Computed values

crystal, space group, system, method, remark, result
Ir(CH₃CH(CH₂)CH₃)F₅ on Al/Ir-terminated IrAl(110), -, -, RPBE//rev-vdW-DF2, "the same calculation in rev-vdW-DF2 missed its lab check; a bond is so stretched that an adsorbate may be little more than its pieces; some starts fell apart, so it may be short-lived", "formation energy (against Ir(s), CH4(g), HF(g) and H2(g)) 5.34 eV"
"H2O2 adsorbed on bare θ-TaN(0001), ending in Ta", -, "coverage 1.12 per nm², reacted: split into 2 × OH (on Ta), 1 O-O bond opened", rev-vdW-DF2, "the surface is metastable, as it has a lower form", shortest bond from adsorbate O to surface Ta 2.19 Å
sapphire (aluminium oxide), -, "Ga–H complex (Ga_Al–Hᵢ), charge -1, atom: Ga with 1 H at 1.58 Å and 6 O at 1.95 to 2.22 Å, part of the defect", r2SCAN, -, Bader charge of Ga (ground state) 1.86 e
"freestanding (110)-oriented ZrO₂ thin film 8 cation layers thick, cut from the ferroelectric orthorhombic Pca2_1 phase", -, "polar axis along [001], (2×1) surface cell, no adsorbates", r²SCAN+rVV10, not checked against measurements; the k-mesh can miss a band edge, ionisation energy (mean of both faces) 5.83 eV; electron affinity (mean of both faces) 1.85 eV; computed band gap (counting any surface states) 4.0 eV
dissociation of adsorbed NH₃ into adsorbed NH₂ and H on Cu(111), -, -, optB88-vdW//rev-vdW-DF2, not checked against measurements, reaction energy (each species adsorbed separately) 0.57 eV
gaseous Si(OH)(OtBu), -, name: (tert-butoxo)(hydroxo)silicon, ωB97M-V//ωB97X-D3(BJ), -, change in the cation's energy on relaxing from the neutral's geometry -0.64 eV
clean Ru(0001) surface, -, "RuO4 adsorbed on a full inhibitor layer of pivalic acid (bound by tBuCOOH → C5H9O2* + ½ H2; 3.8 per nm²), A = 1.57 nm² per cell", transition-state theory on rev-vdW-DF2//r²SCAN+rVV10, "not checked against measurements; its electronic state is in doubt; the inhibitors move aside, over an unknown barrier; with estimated vibrations", Arrhenius activation energy of molecular desorption (250 °C) 4.00 eV; log10 of the rate constant of molecular desorption in s⁻¹ (150 °C) -30.0; log10 of the rate constant of molecular desorption in s⁻¹ (250 °C) -20.8; log10 of the rate constant of molecular desorption in s⁻¹ (350 °C) -14.7
amorphous Ta2O5 with 4.7 OH per nm², -, "reaction [C4H9O3P]H* + Hf(NMe2)4 → [C4H9O3P]Hf(NMe2)3* + HNMe2 (Hf(NMe2)4 = tetrakis(dimethylamido)hafnium) at a full inhibitor layer of butylphosphonic acid (bound by BuPO3H2 + OH* → PC4H10O3* + H2O; 4.7 per nm²), 1.27 nm² cell", HSE06-D3(BJ)//r²SCAN+rVV10, not checked against measurements; an unconfirmed saddle; one patch of a glass that a learned potential made; the slab has a lower form, transition-state energy (relative to the separated reactants) 0.44 eV; activation barrier (from the adsorbed state) 1.16 eV
YIr3B2, P6/mmm, r2SCAN structure, HSE06 + Boltzmann transport with a constant mean free path, the same calculation in r2SCAN missed its lab check; so anisotropic that a polycrystal's value can lie far from the mean, apparent carrier density from the size of the mean Hall coefficient at 295 K 5.85 ×10²² cm⁻³; Hall mobility at 295 K per nm of mean free path 0.567 cm²/(V s)
ZnO (P63mc) with Nb on 2.78% of the Zn sites (1.2×10²¹ cm⁻³), -, "periodic array of neutral dopants, at the undoped r2SCAN lattice, site symmetry m, no spin-orbit coupling", LAK on r²SCAN geometries, "the same calculation in HSE06 missed its lab check; another form is close in energy, and other methods may prefer it", computed change in the band gap (undoped host with as many electrons in jellium) -0.009 eV; rise of the absorption edge (undoped host with as many electrons in jellium) 1.313 eV; optical effective mass (undoped host with as many electrons in jellium) 0.469 m_e; unscreened plasma energy (undoped host with as many electrons in jellium) 1.86 eV
aqueous cleavage of the Si-N bond of Si(SiH3)(NH2)2-NHSiH3 (a cluster model of silicon-rich nitride) by HF2⁻, -, "1 M etchant, 3 more waters treated explicitly, associative channel", ωB97M-V/C-PCM//B3LYP-D4, this method missed its lab check, "Gibbs energy of the reactant complex relative to the separated reactants (25 °C) 45.9 kJ/mol; Gibbs energy of the first transition state relative to the separated reactants (Si-F forms, 25 °C) 52.7 kJ/mol; Gibbs energy of the first intermediate relative to the separated reactants (adduct, 25 °C) -18.6 kJ/mol; Gibbs energy of the second transition state relative to the separated reactants (Si-F forms, 25 °C) 36.5 kJ/mol; Gibbs energy of the second intermediate relative to the separated reactants (adduct, 25 °C) 11.2 kJ/mol; Gibbs energy of the third transition state relative to the separated reactants (H transfer, 25 °C) 33.2 kJ/mol"
wurtzite GaN with Ca on 16.7% of the cation sites and Ti on 16.7% of the cation sites, -, "stress-free, one quasi-random Ga32Ca8Ti8N48 cell, lowest unconstrained path found for polarization reversal in 48 formula units", PBEsol, not checked against measurements, switching barrier 65.6 meV per formula unit